Simulation summary

* NaBiS2 in Fdd2, (010) surface, 11.6 Å film: PET-MAD-S 1.6+D3(BJ) (machine-learned potential) surface energy γ 0.45 J m⁻²
* (10-11) rhombohedral Bi surface in R-3m, 7.6 Å thick layer: GGA-PBE surface energy γ 0.24 J m⁻² [measured: Bi (phase not stated): mean surface energy = 0.501 J/m² (509 to 518 K)]
* chalcopyrite AgGaSe2 in I-42d, (110) surface, 4.2 Å film: LDA surface energy γ 0.40 J m⁻²
* Mo3Al in Immm, (010) surface, 6.6 Å film: r2SCAN+rVV10 (remark: doubtful: it includes the strain energy of another functional's geometry) surface energy γ 2.90 J m⁻²
* (0001) hcp Pb surface, 14.6 Å thick layer: PET-MAD-S 1.6 (machine-learned potential) surface energy γ 0.33 J m⁻² [measured: Pb (Fm-3m): mean surface energy = 0.56 J/m² (generally measured just below melting point)]
* α-cristobalite SiO2 in P41212, (100) surface, 5.1 Å film: rigid-ion Morse (force field) surface energy γ 1.79 J m⁻² [measured: SiO2 (amorphous, fused silica): mean surface energy = 0.3 J/m² (approximate, solid-vapour)]
* (110) orthorhombic O2PbSn surface in Imma, 3.9 Å thick layer: PET-MAD-S 1.6 (machine-learned potential) surface energy γ 0.46 J m⁻²
* (010) orthorhombic Hg2STe2Zn surface in Imm2, 4.4 Å thick layer: SevenNet-0 (machine-learned potential) surface energy γ 0.06 J m⁻²
* (100) tetragonal CuLaO4Sr surface in I4mm, 9.5 Å thick layer: vdW-DF-cx (remark: doubtful: it includes the strain energy of another functional's geometry) surface energy γ 1.43 J m⁻²
* (11-20) trigonal CuGaSSe surface in P3m1, 5.9 Å thick layer: GGA-PBE surface energy γ 0.17 J m⁻²
* (001) Si-II surface, 4.6 Å thick layer: CHGNet 0.3.0 (machine-learned potential) surface energy γ 0.51 J m⁻² [measured: Si (Fd-3m): surface energy = 1.23 J/m² ({111} implied)]
* (100) tetragonal ordered Hf0.5Zr0.5Al3 surface in I4mm, 9.9 Å thick layer: GGA-PBE (remark: doubtful: it includes the strain energy of another functional's geometry) surface energy γ 1.69 J m⁻²
* (111) L12 FePt3 surface, 8.9 Å thick layer: r²SCAN (remark: not the ground state; doubtful: it includes the strain energy of another functional's geometry) surface energy γ 1.71 J m⁻²
* Ca2SnO4 in Pbam, (010) surface, 4.8 Å film: PET-MAD-S 1.6 (machine-learned potential) surface energy γ 1.51 J m⁻²
* GeSnO4 in P21/c, (001) surface, 7.7 Å film: revPBE (remark: doubtful: it includes the strain energy of another functional's geometry) surface energy γ 1.18 J m⁻²
* (100) orthorhombic AgCu2Sn surface in Pmmn, 8.8 Å thick layer: GGA-PBE (remark: doubtful: it includes the strain energy of another functional's geometry) surface energy γ 0.61 J m⁻²
* (010) α-CaH2 surface, 7.1 Å thick layer: GGA-PBE (remark: doubtful: it includes the strain energy of another functional's geometry) surface energy γ 0.67 J m⁻²
* rock-salt HfC in Fm-3m, (110) surface, 4.8 Å film: LDA surface energy γ 4.19 J m⁻² [measured: HfC (phase not stated): mean surface energy = 2.13 J/m² (1723 K, multiphase equilibrium)]
* (100) ε-Ag3Sn surface, 7.2 Å thick layer: r²SCAN (remark: doubtful: it includes the strain energy of another functional's geometry) surface energy γ 0.67 J m⁻²
* (110) chalcopyrite InLiTe2 surface, 13.8 Å thick layer: GGA-PBE surface energy γ 0.28 J m⁻²
* 4H-Ag in P63/mmc, (0001) surface, 16.5 Å film: r²SCAN surface energy γ 0.90 J m⁻² [measured: Ag (Fm-3m): mean surface energy = 1.14 J/m² (crystal-vapor)]
* (100) monoclinic CoGeNiSi surface in P2_1, 9.0 Å thick layer: r²SCAN (remark: doubtful: it includes the strain energy of another functional's geometry) surface energy γ 0.96 J m⁻²
* (010) monoclinic GeNiPtSi surface in P2_1/m, 3.6 Å thick layer: GGA-PBE surface energy γ 0.99 J m⁻²
* (0001) Te-I surface, 10.0 Å thick layer: BLYP (remark: doubtful: it includes the strain energy of another functional's geometry) surface energy γ 0.30 J m⁻²
* W2Re in Fmmm, (001) surface, 19.8 Å film: PET-OMat-S (machine-learned potential) surface energy γ 3.15 J m⁻²
* rock-salt YAs in Fm-3m, (001) surface, 5.8 Å film: PET-OMAD-S (machine-learned potential) surface energy γ 0.75 J m⁻²
* (100) orthorhombic GaMn2Si surface in Pmn2_1, 5.8 Å thick layer: GGA-PBE surface energy γ 1.27 J m⁻²
* (11-20) hexagonal C3Ga3Sc surface in P-6m2, 3.4 Å thick layer: r2SCAN+D3(BJ) (remark: doubtful: it includes the strain energy of another functional's geometry) surface energy γ 0.72 J m⁻²
* (10-11) rhombohedral CoRh surface in R-3m, 4.5 Å thick layer: PET-OMat-S (machine-learned potential) surface energy γ 2.15 J m⁻²
* TiPtCuAl3 in Amm2, (010) surface, 7.4 Å film: PET-OMat-S (machine-learned potential) surface energy γ 1.67 J m⁻²
* (10-10) hexagonal NZr surface in P6_3/mmc, 8.2 Å thick layer: GGA-PBE (remark: doubtful: it includes the strain energy of another functional's geometry) surface energy γ 2.08 J m⁻²
* (100) monoclinic GeMgO3 surface in C2/m, 12.4 Å thick layer: rigid-ion Morse (force field) surface energy γ 0.71 J m⁻²